DFT results

When monoclinic ZrGe2SiS8 [C2/m, #12] is calculated with SevenNet-0 (machine-learned potential) (remark: doubtful: it relaxed to a cell whose proportions differ from the given one's by over 8%), the formation energy per atom is -0.44 eV per atom.